Computed values

PdTa2Se6 in C2/m, freestanding sheet, 2 layers thick by vdW-DF-cx => density of states within about 0.2 eV of the Fermi energy 0.136 states/eV per atom
CoMoSi in F-43m, (110)-oriented surface, 3.9 Å thick film by PBEsol => density of states within about 0.2 eV of the Fermi energy 1.152 states/eV per atom, spin polarisation near the Fermi level -5.39 %, highest spin moment of any atom 0.114 μB
ReSSe in P-3m1, freestanding sheet, 3 layers thick by PBEsol => density of states within about 0.2 eV of the Fermi energy 0.582 states/eV per atom
MoWNb, (010)-oriented film, about 9 Å thick, orientation given in the ordered crystal's axes, with tantalum in place of the outermost molybdenum by PBE => density of states within about 0.2 eV of the Fermi energy 0.856 states/eV per atom
CuTa in R-3m, (11-20)-oriented surface, 9.8 Å thick film by WC => density of states within about 0.2 eV of the Fermi energy 0.788 states/eV per atom
Al2Cu3, (001)-oriented film, film thickness ca. 10 Å, Miller indices {103} in the underlying tetragonal lattice, Co substitution at the outermost Al positions by PW91 (remark: doubtful) => density of states within about 0.2 eV of the Fermi energy 0.744 states/eV per atom
Al4CuRh in I422, (100)-oriented surface, 12.0 Å thick film by PBEsol => density of states within about 0.2 eV of the Fermi energy 0.432 states/eV per atom
VHfSe4 in C2/m by PBEsol => density of states within about 0.2 eV of the Fermi energy 0.490 states/eV per atom, spin polarisation near the Fermi level 73.80 %, highest spin moment of any atom 1.502 μB
W (wolfram) in Im-3m, (111)-oriented surface, 6.4 Å thick film by PW91 => density of states within about 0.2 eV of the Fermi energy 0.937 states/eV per atom
RuIrGeSi in P4mm, (110) surface, 10.3 Å film by LDA => density of states within about 0.2 eV of the Fermi energy 0.505 states/eV per atom
MoCrCN in P-6m2, (11-20)-oriented surface, 6.9 Å thick film by PBEsol (remark: doubtful) => density of states within about 0.2 eV of the Fermi energy 0.642 states/eV per atom
HFeSe2 in Pnma, (100)-oriented surface, 11.9 Å thick film by PBEsol (remark: doubtful) => density of states within about 0.2 eV of the Fermi energy 0.749 states/eV per atom
Ru2TaTi in P4/mmm, (110)-oriented surface, 4.3 Å thick film by WC => density of states within about 0.2 eV of the Fermi energy 0.789 states/eV per atom
orthorhombic copper germanium selenide, (010)-oriented surface, 17.8 Å thick film by PBEsol (remark: doubtful) => density of states within about 0.2 eV of the Fermi energy 0.160 states/eV per atom
Ag3Pt in Pm-3m, (111)-oriented surface, 9.3 Å thick film by PBEsol => density of states within about 0.2 eV of the Fermi energy 0.280 states/eV per atom
NiRu in R-3m by r2SCAN => density of states within about 0.2 eV of the Fermi energy 1.171 states/eV per atom, average Fermi velocity 4.040 10⁵ m/s
Zr2CSn MAX phase by PBEsol => density of states within about 0.2 eV of the Fermi energy 0.387 states/eV per atom
hcp Co in P63/mmc by PBE => density of states within about 0.2 eV of the Fermi energy 0.884 states/eV per atom, average Fermi velocity 3.350 10⁵ m/s, spin polarisation near the Fermi level -64.74 %, highest spin moment of any atom 1.661 μB; vs expt.: ordered moment 1.72 μB (for Co, 0 K, neutron diffraction)
phi-In2Ag in I4/mcm, (101)-oriented surface, 4.5 Å thick film by WC (remark: doubtful) => density of states within about 0.2 eV of the Fermi energy 0.565 states/eV per atom
Cr3TaCN3 in P3m1, (11-20) surface, 6.9 Å film by r2SCAN (remark: doubtful) => density of states within about 0.2 eV of the Fermi energy 0.631 states/eV per atom
Fe2B in I4/mcm, (101) surface, 6.4 Å film by PBEsol => density of states within about 0.2 eV of the Fermi energy 0.836 states/eV per atom, spin polarisation near the Fermi level -34.76 %, highest spin moment of any atom 2.353 μB
Ce2O2Te (cerium oxytelluride) in I4/mmm by PBE (remark: doubtful) => density of states within about 0.2 eV of the Fermi energy 2.994 states/eV per atom
TaS (tantalum monosulfide) in P-6m2, (11-20)-oriented surface, 8.2 Å thick film by PBE => density of states within about 0.2 eV of the Fermi energy 0.724 states/eV per atom
NiCo4Rh2 in Imm2, (100)-oriented surface, 6.5 Å thick film by PBE => density of states within about 0.2 eV of the Fermi energy 1.289 states/eV per atom, spin polarisation near the Fermi level -44.38 %, highest spin moment of any atom 1.955 μB
rock-salt HfN in Fm-3m, (001) surface, 9.1 Å film by PBEsol => density of states within about 0.2 eV of the Fermi energy 0.473 states/eV per atom
PtIr3 in P63/mmc, (0001)-oriented surface, 4.5 Å thick film by PBEsol => density of states within about 0.2 eV of the Fermi energy 1.316 states/eV per atom
LiNiO2 in I41/amd, (001) surface, 8.3 Å film by r2SCAN => density of states within about 0.2 eV of the Fermi energy 0.450 states/eV per atom
NiFeB2 in Pmn21, (010)-oriented surface, 15.6 Å thick film by PBE (remark: doubtful) => density of states within about 0.2 eV of the Fermi energy 0.644 states/eV per atom
Pt2GeSi in Pmn21, (100)-oriented surface, 7.3 Å thick film by LDA => density of states within about 0.2 eV of the Fermi energy 0.414 states/eV per atom
GaIn2AsSb2 in Imm2, (010)-oriented surface, 8.6 Å thick film by r2SCAN (remark: doubtful) => density of states within about 0.2 eV of the Fermi energy 0.528 states/eV per atom
Zr4C3N in R-3m, (11-20) surface, 6.6 Å film by LDA => density of states within about 0.2 eV of the Fermi energy 0.366 states/eV per atom
ZrS (zirconium monosulfide) in P4/nmm, (001)-oriented surface, 5.4 Å thick film by LDA => density of states within about 0.2 eV of the Fermi energy 0.684 states/eV per atom